{"compound": "the aqueous oxidation of the Si-Si bond of SiF-Si across the dimer of a nine-atom cage cut from Si(100) and capped with H (a cluster model of silicon) by HO2⁻", "system": "3 further explicit waters, etchant at 1 mol/L, multistep oxidation", "method": "ωB97M-V/SMD//B3LYP-D4", "remark": "this method missed its lab check; no saddle was found, so a constrained structure stands in for it", "first transition-state free energy referenced to the reactants at infinite separation (silicon–oxygen bond formation, 25 °C) [kJ mol⁻¹]": 26.1}
{"compound": "Si–O bond cleavage in SiF3-OSiH3 (a cluster model of SiO2) by OH⁻ in aqueous solution", "system": "no extra explicit H2O, [etchant] = 1 M, associative mechanism", "method": "PBE0-D3(BJ)/SMD//B3LYP-D4", "remark": "this method missed its lab check; no saddle was found, so a constrained structure stands in for it; with so few waters the separated reactants lie too high, so the etchant seems too reactive", "first transition-state free energy referenced to the reactants at infinite separation (silicon–oxygen bond formation, 25 °C) [kJ mol⁻¹]": 20.7}
{"compound": "aqueous wet-etch step in which water, with help from NH3, breaks the Si-O bond of the low-k OSG model Si(CH3)2(OH)-OSiH3", "system": "3 added explicit waters, c(etchant) = 1 mol/L, along the associative path", "method": "PBE0-D3(BJ)/SMD//B3LYP-D4", "remark": "this method missed its lab check; in ωB97M-V/SMD it lies below a neighboring minimum, so is no barrier from that side", "relative Gibbs energy of TS1 (Si-O bond forming and H transfer, 25 °C, separated reactants taken as zero) [kJ mol⁻¹]": 76.5}
{"compound": "H3O⁺-assisted cleavage of the Si–N bond of Si(NH2)F2-NHSiH3 (a Si3N4 model cluster) by H3PO4 in water", "system": "1 M pre-complexed etchant, +3 explicit H2O, associative route", "method": "LC-ωPBE-D3(BJ)/SMD//B3LYP-D4", "remark": "this method missed its lab check; the vibrations don't confirm a saddle", "first transition-state free energy referenced to the reactants at infinite separation (silicon–oxygen bond formation, 25 °C) [kJ mol⁻¹]": 26.7}
{"compound": "the aqueous cleavage of the Si-O bond of Si(CH3)2(OH)-OSiH3 (a cluster model of a low-k organosilicate) by H2PO4⁻", "system": "3 further explicit waters, etchant at 1 mol/L, associative path", "method": "PBE0-D3(BJ)/SMD//B3LYP-D4", "remark": "this method missed its lab check; in ωB97M-V/SMD it lies below a neighboring minimum, so is no barrier from that side", "relative Gibbs energy of TS1 (Si-O bond forming and H transfer, 25 °C, separated reactants taken as zero) [kJ mol⁻¹]": 89.3}
{"compound": "Si–Si bond rupture in aqueous medium with NH2O⁻ as the etching species (silicon represented by the cluster SiF3–SiH3)", "system": "3 added explicit waters, c(etchant) = 1 mol/L, along the associative path", "method": "ωB97M-V/C-PCM//B3LYP-D4", "remark": "this method missed its lab check; no saddle was found, so a constrained structure stands in for it", "first transition-state free energy referenced to the reactants at infinite separation (silicon–nitrogen bond formation, 25 °C) [kJ mol⁻¹]": 41.2}
{"compound": "aqueous oxidation of the Si-C bond in Si(OH)F2-CH2SiH3, a cluster model of SiC or SiCO, by H2SO5", "system": "3 extra explicit H2O, preassociated etchant at 1 mol/L, multistep oxidation", "method": "ωB97M-V/C-PCM//B3LYP-D4", "remark": "this method missed its lab check; in ωB97M-V/SMD it lies below a neighboring minimum, so is no barrier from that side", "relative Gibbs energy of TS1 (Si-O bond forming and H transfer, 25 °C, separated reactants taken as zero) [kJ mol⁻¹]": 74.3}
{"compound": "Si–Ge bond cleavage in Si(OH)F2-GeH3 (a cluster model of SiGe) by HF2⁻ in aqueous solution", "system": "3 added explicit waters, c(etchant) = 1 mol/L, along the associative path", "method": "r2SCAN-D4/SMD//B3LYP-D4", "remark": "this method missed its lab check", "first transition-state free energy referenced to the reactants at infinite separation (silicon–fluorine bond formation, 25 °C) [kJ mol⁻¹]": 11.5, "Gibbs free energy of the first intermediate (adduct) relative to the separated reactants at 25 °C [kJ mol⁻¹]": -8.8, "ΔG(TS2) vs. separated reactants (Si–F formation, 4 H transfers, 25 °C) [kJ mol⁻¹]": 25.9, "second-intermediate free energy referenced to the free reactants (adduct, 25 °C) [kJ mol⁻¹]": -20.1, "free energy at 25 °C of the third activated complex (cleavage of the Si-Ge bond) with the separated reactants taken as zero [kJ mol⁻¹]": 17.3, "Gibbs free energy of intermediate 3 (bond cleaved, new group on the central atom) relative to the separated reactants at 25 °C [kJ mol⁻¹]": -5.3}
{"compound": "Si-Si oxidation in SiH(SiH3)F-SiH3 (Si cluster model) by aqueous H2O2 + NH3", "system": "3 extra explicit H2O, preassociated etchant at 1 mol/L, multistep oxidation", "method": "LC-ωPBE-D3(BJ)/SMD//B3LYP-D4", "remark": "this method missed its lab check; no saddle was found, so a constrained structure stands in for it", "relative Gibbs energy of TS1 (Si-O bond forming and H transfer, 25 °C, separated reactants taken as zero) [kJ mol⁻¹]": 36.6}
{"compound": "the aqueous cleavage of the Si-C bond of SiF3-CH2Cl (a cluster model of a low-k film, as made or after a plasma) by F⁻", "system": "3 further explicit waters, etchant at 1 mol/L, associative path", "method": "r2SCAN-D4/SMD//B3LYP-D4", "remark": "this method missed its lab check; no saddle was found, so a constrained structure stands in for it", "first transition-state free energy referenced to the reactants at infinite separation (silicon–fluorine bond formation, 25 °C) [kJ mol⁻¹]": 26.5}
{"compound": "H2O2 oxidation of the Si-Si bond in Si(OH)3-Si(OH)3, a cluster model of silicon, in water", "system": "explicit solvation by 3 extra waters, 1 molar etchant, oxidation in more than one elementary step", "method": "ωB97M-V/C-PCM//B3LYP-D4", "remark": "this method missed its lab check; in ωB97M-V/SMD it lies below a neighboring minimum, so is no barrier from that side", "relative Gibbs energy of TS1 (Si-O bond forming and H transfer, 25 °C, separated reactants taken as zero) [kJ mol⁻¹]": 75.0}
{"compound": "aqueous-phase Si-H cleavage reaction between HF and the Si(SiH3)3-H cluster representing silicon", "system": "2 added explicit waters, c(etchant) = 1 mol/L, along the associative path", "method": "PBE0-D3(BJ)/SMD//B3LYP-D4", "remark": "this method missed its lab check; in ωB97M-V/SMD it lies below a neighboring minimum, so is no barrier from that side", "Gibbs activation energy ΔG‡ of TS1 measured from the separate reactants (2 H transfers with formation of the Si-F bond, 25 °C) [kJ mol⁻¹]": 115.0}
{"compound": "H3PO4-aided water scission of the Si-O bond in SiH3-OH, in the aqueous phase", "system": "3 added explicit waters, c(etchant) = 1 mol/L, along the associative path", "method": "LC-ωPBE-D3(BJ)/SMD//B3LYP-D4", "remark": "this method missed its lab check; in ωB97M-V/SMD it lies below a neighboring minimum, so is no barrier from that side", "relative Gibbs energy of TS1 (Si-O bond forming and H transfer, 25 °C, separated reactants taken as zero) [kJ mol⁻¹]": 47.3, "ΔG(separated reactants → TS2) for Si–O bond cleavage with transfer of hydrogen at 25 °C [kJ mol⁻¹]": 47.9}
{"compound": "Sn(OH)3–OGa(OH)2(H2O) cluster model of an oxide of In, Ga, Zn or Sn (cf. IGZO, ITO) with its Sn–O bond cleaved by HF2⁻ in aqueous solution", "system": "3 additional explicit water molecules, 1 M etchant, pathway in which the metal first binds the incoming group", "method": "LC-ωPBE-D3(BJ)/SMD//B3LYP-D4", "remark": "this method missed its lab check; includes the metal's uptake of water; the metal may hold too few waters; forms with a further bridge, which can be much lower, were left out", "relative Gibbs energy of TS1 (Sn-F bond forming and H transfer, 25 °C, separated reactants taken as zero) [kJ mol⁻¹]": -25.7, "ΔG of TS2 vs. separated reactants (Sn–O cleavage, 25 °C) [kJ mol⁻¹]": -43.7}
{"compound": "Si–Si bond rupture in aqueous medium with NH2O⁻ as the etching species (silicon represented by the cluster SiHF2–SiH3)", "system": "3 added explicit waters, c(etchant) = 1 mol/L, along the associative path", "method": "DLPNO-CCSD(T)/CBS//B3LYP-D4 plus ωB97M-V/SMD solvation", "remark": "this method missed its lab check; no saddle was found, so a constrained structure stands in for it", "first transition-state free energy referenced to the reactants at infinite separation (silicon–oxygen bond formation, 25 °C) [kJ mol⁻¹]": 25.9}
{"compound": "the aqueous cleavage of the Si-O bond of Si(OSiH3)2F-OSiH3 (a cluster model of SiO2) by OH⁻", "system": "3 further explicit waters, etchant at 1 mol/L, associative path", "method": "DLPNO-CCSD(T)/CBS//B3LYP-D4 plus ωB97M-V/SMD solvation", "remark": "this method missed its lab check; no saddle was found, so a constrained structure stands in for it", "first transition-state free energy referenced to the reactants at infinite separation (silicon–oxygen bond formation, 25 °C) [kJ mol⁻¹]": 47.1}
{"compound": "Si-H bond oxidation by ClO⁻ in water, with the Si(OSiH3)2(SiH3)-H cluster representing silicon's native oxide", "system": "explicit solvation by 3 extra waters, 1 molar etchant, oxidation in more than one elementary step", "method": "r2SCAN-D4/SMD//B3LYP-D4", "remark": "this method missed its lab check; no saddle was found, so a constrained structure stands in for it; in ωB97M-V/SMD it lies below a neighboring minimum, so is no barrier from that side", "first transition-state free energy referenced to the reactants at infinite separation (silicon–oxygen bond formation, 25 °C) [kJ mol⁻¹]": 30.7}
{"compound": "the aqueous cleavage of the Ge-O bond of GeH(SiH3)2-OH (a cluster model of SiGe) by water", "system": "3 further explicit waters, in pure water, associative path", "method": "PBE0-D3(BJ)/SMD//B3LYP-D4", "remark": "this method missed its lab check; in ωB97M-V/SMD it lies below a neighboring minimum, so is no barrier from that side", "Gibbs activation energy ΔG‡ of TS1 measured from the separate reactants (2 H transfers with formation of the Ge-O bond, 25 °C) [kJ mol⁻¹]": 96.3, "Gibbs energy change from the separated reactants to transition state 2 (Ge–O bond scission accompanied by 2 hydrogen transfers) at 25 °C [kJ mol⁻¹]": 95.7}
{"compound": "F⁻-mediated splitting of SiH2(OH)-SnH3 (SiGeSn model cluster) at its Si–Sn bond under aqueous conditions", "system": "3 added explicit waters, c(etchant) = 1 mol/L, along the associative path", "method": "r2SCAN-D4/SMD//B3LYP-D4", "remark": "this method missed its lab check; no saddle was found, so a constrained structure stands in for it", "first transition-state free energy referenced to the reactants at infinite separation (silicon–fluorine bond formation, 25 °C) [kJ mol⁻¹]": 34.4}
{"compound": "the aqueous oxidation of the Si-Si bond of SiH(NH2)2-SiH3 (a cluster model of silicon-rich nitride) by H2O2", "system": "3 further explicit waters, etchant at 1 mol/L, multistep oxidation", "method": "LC-ωPBE-D3(BJ)/SMD//B3LYP-D4", "remark": "this method missed its lab check; no saddle was found, so a constrained structure stands in for it", "first transition-state free energy referenced to the reactants at infinite separation (silicon–oxygen bond formation, 25 °C) [kJ mol⁻¹]": 57.1}
{"compound": "oxidative attack of H2O2 on the Si–Ge bond of the Si(OH)3–Ge(SiH3)3 cluster model of SiGe in water", "system": "explicit solvation by 3 extra waters, 1 molar etchant, oxidation in more than one elementary step", "method": "LC-ωPBE-D3(BJ)/SMD//B3LYP-D4", "remark": "this method missed its lab check; in ωB97M-V/SMD it lies below a neighboring minimum, so is no barrier from that side", "relative Gibbs energy of TS1 (Si-O bond forming and H transfer, 25 °C, separated reactants taken as zero) [kJ mol⁻¹]": 70.8}
{"compound": "the aqueous cleavage of the Si-O bond of SiF2-O in the ring SiF2O(SiH2O) (a cluster model of strained SiO2) by water (helped by H3PO4)", "system": "3 further explicit waters, etchant at 1 mol/L, associative path", "method": "r2SCAN-D4/SMD//B3LYP-D4", "remark": "this method missed its lab check; no saddle was found, so a constrained structure stands in for it; in ωB97M-V/SMD it lies below a neighboring minimum, so is no barrier from that side", "first transition-state free energy referenced to the reactants at infinite separation (silicon–oxygen bond formation, 25 °C) [kJ mol⁻¹]": 22.1}
{"compound": "aqueous cleavage of the Ge-O bond of Ge(GeH3)3-OH (a cluster model of germanium) by HF2⁻", "system": "3 added explicit waters, c(etchant) = 1 mol/L, along the associative path", "method": "ωB97M-V/C-PCM//B3LYP-D4", "remark": "this method missed its lab check; no saddle was found, so a constrained structure stands in for it; in ωB97M-V/SMD it lies below a neighboring minimum, so is no barrier from that side", "first transition-state free energy referenced to the reactants at infinite separation (germanium–fluorine bond formation, 25 °C) [kJ mol⁻¹]": 35.5}
{"compound": "Ge–Ge bond rupture on HF2⁻ attack in aqueous medium (germanium represented by the cluster Ge(GeH3)(OH)F–GeH3)", "system": "3 added explicit waters, c(etchant) = 1 mol/L, along the associative path", "method": "ωB97M-V/SMD//B3LYP-D4", "remark": "this method missed its lab check; the vibrations don't confirm a saddle", "Gibbs activation energy ΔG‡ of TS1 measured from the separate reactants (2 H transfers with formation of the Ge-F bond, 25 °C) [kJ mol⁻¹]": 36.5}